First-principles data

- amorphous In-Ga-Zn-O (In:Ga:Zn = 4:1:1), In atom (neighbours O at 2.07, 2.08, 2.17, 2.17 and 2.44 Å; nearest metal Ga at 3.00 Å), undefected host, quenched structure no. 6: LAK ΔSCF on r2SCAN geometries (remark: not checked against measurements; a learned potential made the glass) In 3d BE shift vs. mean In BE of the defect-free film 0.36 eV
- diamond cubic silicon (Fd-3m, No. 227), S-Pt pair (S_Si–Pt_Si), spin magnetic moments of 0 and 1 μB in charge states +2 and +1, respectively: r2SCAN meta-GGA (remark: this method missed its lab check) (2+/1+) CTL above the VBM 0.12 eV, (2+/1+) CTL below the CBM 0.66 eV